Computed values

Experimentally, MoN (hexagonal) has a density of 9.2 g/cm³ (298 K). According to DFT-PBEsol, MoN in P-6m2 has a density of 9.32 g/cm³ and a states at Fermi level of 0.49 per eV per atom.